Simulation summary

We ran GFN1-xTB (tight binding) on trigonal Bi₂Pb₂Se₅ (P3̄m1) ((0001) in-plane biaxial strain of +2%, no out-of-plane cell relaxation) and found that its energy relative to the unstrained cell is 7.785 meV/atom and its mean in-plane stress, positive in tension is 2.235 GPa. We ran LDA on a sheet of VS2 and found that its net moment is 0.17 μB/atom. When monoclinic ordered MnGa₀.₆Al₀.₄ (C2/m) (alternating spin-up and spin-down (010) planes) is calculated with r2SCAN, the net moment is 0.00 μB/atom. We ran PBE on monoclinic AlSc₅N₆ (C2/m) (+1% uniaxial deformation along [100], cell otherwise fixed) and found that its energy relative to the unstrained cell is 1.347 meV/atom and its uniaxial stress, positive in tension is 4.234 GPa. When monoclinic Tl₂CO₃ (C2/m) (under biaxial strain of +1.5% in the (010) plane) is calculated with PBEsol, the mean electron mass is 0.52 m_e. When a sheet of WZrS4 is calculated with PBE, the energy of formation is -1.00 eV/atom. When rhombohedral GaYN₂ (R3̄m) is calculated with WC, the calculated smallest direct gap is 1.641 eV. When VReSe4 (P-6m2) is calculated with vdW-DF2 (remark: doubtful: it includes the strain energy of another functional's geometry), the energy of formation is -0.21 eV/atom. We ran PBEsol on CaMnF4 (I4/mcm) and found that its largest spin moment on one atom is 4.138 μB. We ran PBE on cubic Ga₂Co₂₁B₆ (Fm3̄m) and found that its volume is 9.8 Å³/atom. We ran r2SCAN on bixbyite In2O3 (Ia-3) and found that its energy of formation is -1.88 eV/atom. In the lab, it shows a formation enthalpy of -930.9 kJ/mol (298 K). When hexagonal AgAu (P6̄m2) is calculated with LAK (remark: doubtful: it includes the strain energy of another functional's geometry), the energy of formation is -0.03 eV/atom. In experiments on Ag0.5Au0.5 (alloy, Fm-3m), the formation enthalpy is -0.95 kcal/mol (solid solution). We ran MACE-MPA-0 (machine-learned potential) on trigonal ZnCd₂SnO₄ (P3m1) and found that its lowest optical phonon at the zone centre (negative if imaginary) is 10.26 cm⁻¹. When tetragonal ZrO₂ (P4₂/nmc) ((100) in-plane biaxial strain of -4.5%, no out-of-plane cell relaxation) is calculated with HSE06@PBE, the calculated smallest direct gap is 6.164 eV. When ZrO2 (tetragonal, P42/nmc) is measured, the smallest direct gap is 5.87 eV (film, nanostructure, 5 nm layers in Al2O3 nanolaminate, Al2O3 absorption subtracted, optical transmission and reflection). When trigonal MoTaS₃Te (P3m1) is calculated with optB88-vdW, the density of states within about 0.2 eV of the Fermi level is 0.440 states/eV per atom. We ran r2SCAN on orthorhombic FeLu₄LiO₈ (Cmmm) and found that its net moment is 0.00 μB/atom. We ran PBE+D3(BJ) on monoclinic VCrS₄ (P2/m) (under biaxial strain of -2% in the (001) plane) and found that its volume is 15.8 Å³/atom. When cubic Co₃Fe₅ (Im3̄m) is calculated with EAM (force field), the volume is 11.5 Å³/atom. We ran PBEsol on tetragonal ZnCu₂O₄ (I4₁/amd) (remark: doubtful) and found that its lattice constant c is 10.48 Å. When Ge5Si9 (R3m) is calculated with revTPSS, the mean electron mass is 0.26 m_e. When tetragonal PdBi₂ (I4/mmm) (under biaxial strain of +1.2% in the (001) plane) is calculated with LDA, the density of states within about 0.2 eV of the Fermi level is 0.395 states/eV per atom, the mean Fermi velocity is 8.765 10⁵ m/s, the energy relative to the unstrained cell is 2.195 meV/atom and the mean in-plane stress, positive in tension is 1.378 GPa. When orthorhombic NbZrHf₂O₈ (Amm2) (under biaxial strain of +0.5% in the (010) plane) is calculated with PBEsol (remark: doubtful: the average over energy may be far from the value at the Fermi level itself, and can even change the other way), the density of states within about 0.4 eV of the Fermi level is 0.304 states/eV per atom. When a sheet of SnPtSe4 (+1.5% biaxial strain in its plane) is calculated with PBEsol, the energy relative to the unstrained cell is 4.540 meV/atom and the mean in-plane stress, positive in tension is 1.235 N/m. When R-Nb₂O₅ is calculated with PBE, the hole mass (harmonic mean over directions) is 1.948 m_e. We ran PBE on tetragonal Al₄RuCuNbTi (P4̄m2) and found that its volume is 15.2 Å³/atom. When trigonal SnZnN₂ (P3m1) is calculated with PET-OMat-S (machine-learned potential), the volume is 14.0 Å³/atom. When tetragonal ordered LiZn₀.₅Cd₀.₅P (P4̄m2) (+1% strain applied along the [100] axis) is calculated with PBE+D3(BJ), the calculated smallest direct gap is 0.868 eV. When tetragonal Fe₃WSr₄O₁₂ (P4/mmm) is calculated with PBEsol, the net moment is 0.54 μB/atom. When monoclinic PtHfS₄ (P2/m) is calculated with r²SCAN+rVV10, the energy of formation is -1.11 eV/atom. When tetragonal MgNaAs (P4/nmm) (-0.75% strain applied along the [001] axis) is calculated with PBE (remark: doubtful), the mean electronic relative permittivity is 8.466. We ran PBEsol on orthorhombic MnSe (Cmc2₁) (-2% strain applied along the [010] axis) and found that its longest distance from Se to its first shell of neighbours is 2.469 Å and its mean transverse strain is 0.665 %. When PbGe4Se3Te2 (R3m) (+2.4% biaxial strain in the (0001) plane, other dimensions held) is calculated with r2SCAN, the hole mass (harmonic mean over directions) is 0.386 m_e, the energy relative to the unstrained cell is 9.607 meV/atom and the mean in-plane stress, positive in tension is 2.413 GPa.